Simulation summary

Calculations on the etch step *TaO + *Cl → TaOCl(g) (the Ta is an adatom, and takes Cl from the terrace) on Ta(110) with 4.9 Cl/nm² on the terrace (1.23 nm² surface cell) with transition-state theory on rev-vdW-DF2//r2SCAN+rVV10 (remark: not checked against measurements; a higher saddle may lie on the way; its electronic state is in doubt; other bonds change too; the products lie above the transition state) yield a log10 k for crossing the barrier at 25 °C (k in s⁻¹) of 6.9, a log10 k for crossing the barrier at 250 °C (k in s⁻¹) of 9.3 and a log10 k for crossing the barrier at 600 °C (k in s⁻¹) of 10.5.

With harmonic transition-state theory on rev-vdW-DF2, we obtain for the dissociation of adsorbed HCOOH to adsorbed CHOH and O on Rh(211) with 1.7 preadsorbed acetylacetonate ligands per nm² (1.78 nm² cell, acac: acetylacetonate) (remark: this method missed its lab check on clean surfaces' barriers; any barrier to entering the layer is left out) a log10 of the probability of reaction per impinging gas molecule at 300 °C, provided the layer does not block it of -4.6.

Calculations on interstitial In in WN in Pm-3m with r²SCAN (remark: not checked against measurements; it pushes an atom of W off its site) yield an In defect formation energy (reference: elemental bulk In) of 4.40 eV.

With r2SCAN+rVV10//rev-vdW-DF2, we obtain for the reaction AlI3* → AlI2* + I* on Al-terminated θ-CuAl2(001) precovered with 2.2 dmap per nm² (1.83 nm² cell, dmap: 1-dimethylamino-2-propoxide) (remark: the same calculation in rev-vdW-DF2 missed its lab check on clean surfaces' barriers; the surface itself rearranges; the clean surface's cell may differ in width; the clean surface's value is doubtful) a transition-state destabilization relative to the clean surface, both energies referenced to the gas (positive = less stable) of -0.10 eV.

Calculations on the point defect Ag_Ge in diamond-cubic Ge (at the measured lattice, charge -2, spin 1/2, about Cs symmetry, nucleus: Ag with 4 Ge at 2.43 to 2.48 Å, part of the defect, 2.48 Å from the atom with the most spin) with r2SCAN on HSE06 geometries (remark: transition-metal guests' couplings missed their lab check; probably depends on the cell's size; sensitive to the k-mesh; rough, as it's sensitive to the k-mesh; the orbital term is left out, and may be large) yield a Fermi contact term a for ¹⁰⁷Ag of 13.3 MHz and an anisotropic ¹⁰⁷Ag hyperfine constant b (A∥ = a + 2b) of -12.9 MHz.

With HSE06, we obtain for Ge on Y's site next to N on O's site in cubic Y2O3 in Ia-3 (charge +3, spin 1/2, on the Y site with 6 O at a mean 2.28 Å, about C1 symmetry, nucleus: N with 1 O at 1.35 Å, 1 Ge at 1.90 Å and 1 Y at 3.13 Å, part of the defect and with the most spin) a local p-channel spin population (PAW-sphere projection) of 0.473 electrons.

With r²SCAN, we obtain for the (H_i–Sc_Ga) defect complex in hexagonal GaN (charge state -1) (remark: such values missed their lab check) an initial-state N 1s BE shift vs. pristine bulk (one atom, 2.0 Å from defect center) of -0.90 eV, an initial-state EB(defective) − EB(pristine) for N 1s, averaged over 2 atoms 2.1 Å from the defect center of -1.14 eV, an initial-state N 1s core-level binding-energy shift relative to the perfect crystal (single atom 3.0 Å from the defect center, lower value of the 2 inequivalent sites at that distance) of -0.73 eV, a mean N 1s BE shift vs. defect-free bulk in the initial-state approximation (2 atoms 3.0 Å from the defect centre, higher-valued of 2 groups at this distance) of -0.51 eV and an initial-state N 1s BE shift vs. pristine bulk (one atom, 3.1 Å from defect center) of -0.91 eV.

With r2SCAN+rVV10//rev-vdW-DF2, we obtain for the reaction CCCH(O)O* → HCOO* + C2* on Ir(100) (remark: not checked against measurements) a reaction energy for separately adsorbed reactants and products of -0.69 eV.